Calculated properties

Calculations on LiSr2AgO4 (P4/mmm) with DFT-PBEsol yield a volume of 14 Å³/atom.
With DFT (r2SCAN), we obtain for ordered Sn0.5Ge0.5O2 (I-4m2) a lattice constant a of 3.860 Å, a lattice constant c of 9.657 Å, a density of 5.895 g/cm³ and a mean distance to the nearest neighbour of 1.917 Å.
With rVV10, we obtain for ordered WS1.5Te0.5 (P1) (remark: doubtful: it relaxed to a cell whose proportions differ from the given one's by over 8%) a computed band gap of 0.8 eV.
With hybrid DFT (HSE06), we obtain for Ti4CoPd (Cmmm) a bulk modulus of 162 GPa.
Calculations on TaTiMo2P4 (Amm2) with DFT-PBEsol yield a density of states within about 0.2 eV of the Fermi level of 0.354 states/eV per atom, a shear modulus (Hill average) of 131.2 GPa, a Young's modulus (Hill average) of 324.7 GPa, a Poisson's ratio (Hill average) of 0.237, a longitudinal speed of sound in a polycrystal of 7.012 km/s and a transverse speed of sound in a polycrystal of 4.116 km/s.
With DFT-PBEsol, we obtain for SrCaAu2Al2 (P-3m1) a resistivity times mean free path, ρλ (in the basal plane) of 11.43 10⁻¹⁶ Ω m², a resistivity times mean free path, ρλ (along c) of 22.77 10⁻¹⁶ Ω m², a Poisson's ratio (Hill average) of 0.308, a longitudinal speed of sound in a polycrystal of 3.676 km/s, a transverse speed of sound in a polycrystal of 1.937 km/s and an elastic Debye temperature of 227.1 K.
Calculations on TiMo2AlN4 (P3m1) with DFT-PBEsol yield a bulk modulus of 239 GPa.
With DFT-PBEsol, we obtain for CaAuBi (P63mc) (on the lattice of CaAuSb) a density of states within about 0.2 eV of the Fermi level of 0.149 states/eV per atom.
Calculations on Pb2AlTaO6 (Fm-3m) with HSE06+BSE yield a refractive index at 589 nm with excitons of 2.705.
Calculations on L10 MnAl (uniaxial strain ∥ [100]: -1%) with r2SCAN+SOC yield a magnetic moment of 1.4 μB/atom.
With DFT (r2SCAN), we obtain for Mg3Hf3Ni5Pd (Cmm2) a volume of 16 Å³/atom.
Calculations on ScGaAl2N4 (Cmmm) (at 8 GPa) with DFT (r2SCAN) yield a lattice constant a of 5.895 Å, a lattice constant b of 8.344 Å, a lattice constant c of 2.971 Å, a density of 5.105 g/cm³, a mean distance to the nearest neighbour of 2.068 Å and a shortest distance from Ga to its first shell of neighbours of 2.041 Å.
Calculations on YZnBC (P4/nmm) with hybrid DFT (HSE06) yield a lowest optical phonon at the zone centre (negative if imaginary) of 106.5 cm⁻¹.
Calculations on CaNi2Sn2O7 (I4/mmm) with DFT-PBEsol (remark: not the ground state) yield a computed band gap of 0.0 eV.
With DFT (r2SCAN), we obtain for BaBi2O4 (C2/m) a density of 7.194 g/cm³, a mean distance to the nearest neighbour of 2.225 Å, a lattice constant a of 12.62 Å, a lattice constant b of 3.803 Å, a lattice constant c of 6.434 Å and a β of the conventional cell of 112.2 °.
With mTASK, we obtain for InGaAl2Sb2As2 (Cm) (+3.6% uniaxial strain along [010]) a computed band gap of 1.1 eV.
With DFT-PBEsol, we obtain for CsAg (Pm-3m) (remark: without LO-TO splitting) a highest zone-center phonon of 64 cm-1.
With hybrid DFT (HSE06), we obtain for MoNi (P4/mmm) (same cell size and shape as MoIr) (remark: doubtful: the cells may be in different spin or electronic states, so their differences needn't come from the stated change) a density of states within about 0.2 eV of the Fermi level of 0.544 states/eV per atom.
With DFT-PBEsol, we obtain for ordered Sn0.25Ge0.75 (P-4m2) ((001)-plane biaxial strain: +1%, cell clamped out of plane) a computed band gap of 0.0 eV.
Calculations on LaNi4Zn (Cmmm) with DFT (LDA) yield a density of states within about 0.2 eV of the Fermi level of 0.617 states/eV per atom.
With DFT-PBEsol, we obtain for Li2Be2PAs (P4mm) (remark: without LO-TO splitting) a highest zone-center phonon of 595 cm-1.
Calculations on Hf3VP4 (P3m1) with DFT-PBEsol yield a density of states within about 0.2 eV of the Fermi level of 0.569 states/eV per atom, a spin polarisation near the Fermi level of 15.48 %, a shear modulus (Hill average) of 86.87 GPa, a Young's modulus (Hill average) of 219.5 GPa, an elastic constant C11 of 222.7 GPa and an elastic constant C12 of 109.3 GPa.
With DFT-PBEsol, we obtain for Zr3C2 (R-3c) a bulk modulus of 185 GPa.
Calculations on Cs3AgF6 (P-1) (under 4 GPa pressure) with DFT-PBEsol (remark: doubtful: the cells may be in different spin or electronic states, so their differences needn't come from the stated change; without LO-TO splitting) yield a highest zone-center phonon of 582 cm-1.